First-principles data

Crystal & Space group & System & Functional & Remark & Result \\
\hline
the reaction AlH3* + CuI* → AlH3I* + Cu* on Cu(111) & - & - & harmonic transition-state theory on optB88-vdW//rev-vdW-DF2 & the same calculation in rev-vdW-DF2 missed its lab check on barriers; close to its periodic image, so may depend on the cell's size; the barrier may be too low, as DFT didn't follow the whole path; a lower minimum lies just before the saddle; no saddle was found on the path & log10 of the forward rate constant in site⁻¹ s⁻¹ at 200 °C and unit coverages 9.8; log10 of the forward rate constant in site⁻¹ s⁻¹ at 300 °C and unit coverages 10.4; log10 of the forward rate constant in site⁻¹ s⁻¹ at 400 °C and unit coverages 10.9 \\
bare Ru(0001) & - & reaction MoO2Cl2 → MoOCl2* + O* at a full inhibitor layer of ethanol (bound by EtOH → C2H5O* + ½ H2; 5.7 per nm²), less one molecule per cell,, 1.57 nm² cell & r2SCAN+rVV10 & not checked against measurements; the inhibitors move aside, over an unknown barrier & final-state energy with products adsorbed, relative to reactants at infinite separation -3.05 eV \\
Si(001)-(2×1) slab with the remaining surface sites passivated by hydrogen & - & gain peak (mostly the antisymmetric stretch of H bonded to two Si) in the infrared difference spectrum (after less before, reacting groups only, field normal to the surface, 20 cm-1 line width) of the step Cl* + H* → HCl(g) (with both atoms from the first of two neighbouring top atoms that aren't dimerised (SiH-Cl and SiH-H); each site atom also has an outer H), 2.4 nm² cell & r2SCAN+rVV10 & not checked against measurements; this method's intensities are noisy on Si and Ge, and weak ones by twofold or more; the product may have lower forms & increase in IIR per cell, reported as one line of the same peak amplitude 5.4 km/mol \\
MnP-type nickel monosilicide & - & r2SCAN structure, axes b < a < c & PBEsol + Boltzmann transport with a constant relaxation time & the same calculation in r2SCAN missed its lab check on Hall coefficients for a constant mean free path & initial slope dρ_H/dB of the ordinary Hall resistivity for B ∥ a at 295 K (negative if electron-like) 0.928 ×10⁻¹⁰ m³/C; weak-field ordinary Hall coefficient at 295 K with the magnetic field along the b axis -2.89 ×10⁻¹⁰ m³/C; ordinary weak-field Hall coefficient at 295 K with the field along the c axis (negative for electron-like carriers) 1.12 ×10⁻¹⁰ m³/C; orientationally averaged weak-field ordinary Hall coefficient at 295 K -0.279 ×10⁻¹⁰ m³/C \\
monoclinic HfO2, space group P21/c, with Ti substituted on 12.5% of the cation sublattice & - & clamped to the polar phase's (001) plane at 0% biaxial strain, in its own lowest orientation, one quasi-random Hf28Ti4O64 cell & r2SCAN+rVV10 & - & Ti effective coordination number 6.0; average bond distance of Ti to its bonded neighbors 2.019 angstrom; Hf effective coordination number 6.8; average bond distance of Hf to its bonded neighbors 2.122 angstrom; O effective coordination number 3.4; average bond distance of O to its bonded neighbors 2.108 angstrom \\
Si3N4 in the amorphous state & - & one Ar atom & transition-state theory on PBE0-D3(BJ) on r2SCAN+rVV10 geometries & not checked against measurements; a learned potential made the glass; uncertain by an order of magnitude or more; a real film may be far more permeable; in some cells a lower path may be missing, or the gas only turns or shifts at the saddle, or counted from a lower form of the glass & 5-cell median of log₁₀ permeability at 25 °C in the dilute limit, with permeability in mol·m/(m²·s·Pa) -133.3; 5-cell median of log₁₀ permeability at 200 °C in the dilute limit, with permeability in mol·m/(m²·s·Pa) -89.4; 5-cell median of log₁₀ permeability at 400 °C in the dilute limit, with permeability in mol·m/(m²·s·Pa) -67.1; 5-cell median of log₁₀ permeability at 900 °C in the dilute limit, with permeability in mol·m/(m²·s·Pa) -44.6 \\
a-InGaZnO4 model prepared by cooling at 270 K/ps & - & O atom (bonded to 2 In, 1 Ga and 1 Zn at 1.86 to 2.30 Å), defect-free, quenched sample 1 & HSE06 on r2SCAN geometries & such values missed their lab check; a learned potential made the glass & NQCC C_Q for ¹⁷O -2.13 MHz \\
SiOCH model surface of methylated a-SiO2 (2.8 Si-CH3/nm², 1.4 OH/nm²) & - & reaction O-H* + HfCl4 → O-HfCl3* + HCl at a full inhibitor layer of (dimethylamino)trimethylsilane (bound by SiMe3(NMe2) + H* → SiC3H9* + C2H7N; 0.7 per nm²), 1.45 nm² cell, gas at 10 Pa & transition-state theory on ωB97M-V//r2SCAN+rVV10 & not checked against measurements; one patch of a glass that a learned potential made; the slab may have a lower form; with estimated vibrations & log10 of the site-normalised net rate (s⁻¹) at 150 °C, parallel reactions not considered -2.2; log10 of the site-normalised net rate (s⁻¹) at 250 °C, parallel reactions not considered -1.8; log10 of the site-normalised net rate (s⁻¹) at 350 °C, parallel reactions not considered -1.5 \\
solid Ti2(C6H12O2)2(dmae)4 (C6H12O2 has SMILES CC(C)([O-])C(C)(C)[O-]) & - & molecular crystal, space group P-1, 1 formula unit per primitive cell & rev-vdW-DF2 & - & average Ti–O bond length 1.953 angstrom; average Ti–N bond length 2.315 angstrom; mean bridged Ti-Ti distance 3.344 Å; shortest intermolecular carbon–hydrogen contact distance 2.79 angstrom; shortest intermolecular nitrogen–hydrogen contact distance 2.69 angstrom; nearest H–H distance between neighbouring molecules 2.24 angstrom \\
a free-standing (111) film of 5 cation layers cut from polar orthorhombic (Pca21) HfO2 & - & polar axis c, 1×2 cell, with 3 × (OH⁻ added on the positive face and H⁺ added on the negative face) per 90 Å² cell & r2SCAN+rVV10 & not checked against measurements & relative polar displacement (film center/bulk, along P_bulk) 123 %; modulus of the in-plane polar displacement uIP (cations relative to anions, slab centre) 0.263 angstrom; mid-film polar displacement δz (cations relative to anions, z toward the positive face) 0.239 angstrom \\
pristine Mo(110) & - & surface Mo atom (bonded to 10 Mo, and to C of the adsorbate; level with the adsorbate-free surface's top heavy atom; one of 2 alike) beside the adsorbed product of the step Et* → CH2=CH2* + H* (earlier: Et is adsorbed alone), coverage 0.89 per nm² & r2SCAN on r2SCAN+rVV10 geometries & the product may have lower forms & ground-state partial charge on Mo from Bader analysis 0.14 e; net Bader charge of the core-ionized molybdenum atom, core-hole charge included -0.30 e \\
substrate-free Hf0.5Zr0.5O2 film 8 cation layers thick, cut parallel to the (-101) plane of the monoclinic P21/c crystal & - & Hf and Zr in alternate planes, 1×2 cell, bare & one-shot HSE06 on r2SCAN+rVV10 orbitals and geometries & not checked against measurements; the k-mesh can miss a band edge & IP (average of both sides) 7.49 eV; electron affinity χ (two-surface average) 1.68 eV; theoretical energy band gap (counting any surface states) 5.8 eV \\
Co(CO)3(NO)/Si-terminated CoSi2(111) with an Co precoverage of 2.7 nm⁻² & - & 1.12 nm² cell & rev-vdW-DF2 & an adsorbed state may be short-lived; it may split as it lands & net adsorbate charge (Bader partitioning of the electron density) -0.89 e; adsorption-induced work function change 0.56 eV; ω_max of the adsorbate (harmonic) 2041 cm⁻¹ \\
wurtzite AlN with Sc on 16.7% of the cation sites & - & (0001) film at +3% biaxial strain, one quasi-random Al40Sc8N48 cell, uniform polarization reversal through the layered hexagonal structure & LDA & the same calculation in r2SCAN+rVV10 missed its lab check; real films switch at far lower fields & intrinsic switching field from the maximum slope of the energy path, forward 12.9 MV/cm; intrinsic coercive field from max. dE/dP along the path, backward switching 12.9 MV/cm \\
cyclo[C(CH2CH3)CH2CH2CH2CH2]_ads → cyclo[C(CH2CH3)CH2CH2CH2CH]_ads + H_ads at the iridium (211) surface & - & - & RPBE//rev-vdW-DF2 & - & reaction barrier measured from the adsorbed reactant 0.01 eV \\
isolated neutral Be–Ag atom pair & - & lowest electronic state found, relative to the separate atoms & scalar-relativistic Hartree-Fock & not checked against measurements & interaction energy at a separation of 0.125 Å 8638.5 eV; interaction energy at a separation of 0.15 Å 6268.8 eV; interaction energy at a separation of 0.2 Å 3711.6 eV; interaction energy at a separation of 0.25 Å 2390.2 eV; interaction energy at a separation of 0.3 Å 1584.4 eV; interaction energy at a separation of 0.35 Å 1079.9 eV \\
[Co(H2O)6]²⁺(aq) + N2H4(aq) ⇌ [Co(N2H4)(H2O)5]²⁺(aq) + H2O & - & ligand, in any protonation state: hydrazine & r2SCAN-D4/SMD//B3LYP-D4 with no outer waters & the same calculation in ωB97M-V/SMD missed its lab check; the method's mean absolute error on like measurements is 8.8 log units & base-10 logarithm of the binding constant K at 25 °C 5.5 \\
gas-phase DI channel e⁻ + LaBr2(NH2) → 2e⁻ + LaBr(NH2)⁺ + Br & - & - & r2SCAN-D4//ωB97X-D3(BJ) & not checked against measurements & thermodynamic threshold energy at 0 K 10.11 eV \\
gas-phase reaction NbH5 → NbH4 + H & - & - & a collision-limit estimate on r2SCAN-D4//PBE0-D3(BJ) & not checked against measurements & upper-bound log10 k(p→∞) at 200 °C, with k in s⁻¹ -10.1; upper-bound log10 k(p→∞) at 300 °C, with k in s⁻¹ -5.6; upper-bound log10 k(p→∞) at 400 °C, with k in s⁻¹ -2.4 \\
gas-phase dissociative ionization e⁻ + SnH2Me2 → SnHMe2 + H⁺ + 2 e⁻ & - & - & ωB97M-V//ωB97X-D3(BJ) & not checked against measurements & thermodynamic threshold energy at 0 K 16.69 eV \\
distorted cubic TaN(100) without adsorbates & - & O atom (bonded to H and C, and to Ta of the surface) of intact adsorbed MeOH, coverage 0.65 per nm² & RPBE ΔSCF on r2SCAN+rVV10 geometries & its lab check passed, but had no case like this; the thin slab distorts; the surface is metastable, as it has a lower form; the slab is probably too thin, so it may be 0.4 eV off & O 1s BE (vs. EF, one-point calibration to experiment) 534.50 eV \\
diamond (carbon) & - & diffusion of interstitial Co, path: the lowest for long-range travel, charge 0 & GGA-PBEsol & a rival form or path lies close; the same calculation in r2SCAN missed its lab check & migration volume ΔVm = ∂Em/∂P -0.6 Å^3; strain derivative of the migration barrier for biaxial strain in the (001) plane (tensile positive), minimum over orientations -1 meV/%; rate of change of the diffusion barrier with equibiaxial tensile strain in the (001) plane, highest value over orientations 59 meV/%; lowest (signed) strain coefficient of the migration energy among orientations, under uniaxial tension along [110] -229 meV/%; (∂Em/∂ε)_max over orientations, uniaxial stress along [110], tension positive 228 meV/% \\
wurtzite ZnO & P63mc & Ni on Zn's site, charge +1, spin 3/2, about C3v symmetry, nucleus: Ni with 4 O at 1.86 to 1.87 Å, part of the defect and with the most spin & HSE & transition-metal guests' couplings missed their lab check; much of the isotropic part may be the PAW potential's error; the orbital term is left out, and may be large & isotropic component of the nickel-61 hyperfine tensor 74.5 MHz \\
H-transfer step from adsorbed SiH2CH3 to the Ni(111) surface, SiH2CH3* → SiHCH3* + H* & - & - & rev-vdW-DF2 & - & stretched Si-H bond length in the TS geometry (bond breaking) 1.93 angstrom; imaginary frequency of the transition state (magnitude, rigid slab) 263 cm⁻¹; net charge on the adsorbate at the saddle point (Bader partitioning) 0.38 e; ZPE difference between transition state and initial state -0.04 eV \\